According to the learned potential PET-MAD, at its own relaxed structure and not DFT's, LiZrTiRe (No. 216) has a volume in a learned potential, at its own relaxed structure of 16.41 Å³ per atom, a formation energy in a learned potential, at its own relaxed structures of -0.157 eV per atom and an energy above rivals in a learned potential, at its own relaxed structures of 111 meV per atom.

At the the learned potential PET-MAD, at its own relaxed structure and not DFT's level, HfBH6 (No. 50) shows a volume in a learned potential, at its own relaxed structure of 6.75 Å³ per atom, a formation energy in a learned potential, at its own relaxed structures of -0.208 eV per atom and an energy above rivals in a learned potential, at its own relaxed structures of 96 meV per atom.

According to the learned potential PET-MAD, at its own relaxed structure and not DFT's, Ca5Ir9Pb2B2 (No. 187) has a volume in a learned potential, at its own relaxed structure of 17.54 Å³ per atom, a formation energy in a learned potential, at its own relaxed structures of -0.498 eV per atom and an energy above rivals in a learned potential, at its own relaxed structures of 76 meV per atom.

At the the learned potential PET-MAD, at its own relaxed structure and not DFT's level, CaO6H11Cl (P1) shows a volume in a learned potential, at its own relaxed structure of 10.23 Å³ per atom, a formation energy in a learned potential, at its own relaxed structures of -1.300 eV per atom and an energy above rivals in a learned potential, at its own relaxed structures of 22 meV per atom.

At the the learned potential PET-OMATPES, at its own relaxed structure and not DFT's level, YMnV2O6 (No. 31) shows a volume in a learned potential, at its own relaxed structure of 10.55 Å³ per atom, a formation energy in a learned potential, at its own relaxed structures of -2.825 eV per atom and an energy above rivals in a learned potential, at its own relaxed structures of 28 meV per atom.

At the the learned potential PET-OMATPES, at its own relaxed structure and not DFT's level, CaCoO2 (No. 33) shows a volume in a learned potential, at its own relaxed structure of 13.84 Å³ per atom, a formation energy in a learned potential, at its own relaxed structures of -2.047 eV per atom and an energy above rivals in a learned potential, at its own relaxed structures of 136 meV per atom.

At the the learned potential PET-OMATPES, at its own relaxed structure and not DFT's level, AgPdCrF6 (R3) shows a volume in a learned potential, at its own relaxed structure of 13.87 Å³ per atom, a formation energy in a learned potential, at its own relaxed structures of -2.094 eV per atom and an energy above rivals in a learned potential, at its own relaxed structures of 36 meV per atom.

At the the learned potential PET-MAD, at its own relaxed structure and not DFT's level, CsCd2AlTe4 (No. 3) shows a volume in a learned potential, at its own relaxed structure of 43.29 Å³ per atom, a formation energy in a learned potential, at its own relaxed structures of -0.742 eV per atom and an energy above rivals in a learned potential, at its own relaxed structures of 66 meV per atom.

At the the learned potential PET-MAD, at its own relaxed structure and not DFT's level, ThP2O6F2 (No. 14) shows a volume in a learned potential, at its own relaxed structure of 14.30 Å³ per atom, a formation energy in a learned potential, at its own relaxed structures of -3.071 eV per atom and an energy above rivals in a learned potential, at its own relaxed structures of 36 meV per atom.

At the the learned potential PET-MAD, at its own relaxed structure and not DFT's level, KRuCu3As2 (No. 160) shows a volume in a learned potential, at its own relaxed structure of 18.14 Å³ per atom, a formation energy in a learned potential, at its own relaxed structures of -0.137 eV per atom and an energy above rivals in a learned potential, at its own relaxed structures of 158 meV per atom.

At the the learned potential PET-OMATPES, at its own relaxed structure and not DFT's level, Ba2CoFeO5 (No. 123) shows a volume in a learned potential, at its own relaxed structure of 14.21 Å³ per atom, a formation energy in a learned potential, at its own relaxed structures of -2.107 eV per atom and an energy above rivals in a learned potential, at its own relaxed structures of 91 meV per atom.

At the the learned potential PET-OMATPES, at its own relaxed structure and not DFT's level, TlFe2OF5 (P4/mmm) shows a volume in a learned potential, at its own relaxed structure of 13.93 Å³ per atom, a formation energy in a learned potential, at its own relaxed structures of -2.183 eV per atom and an energy above rivals in a learned potential, at its own relaxed structures of 88 meV per atom.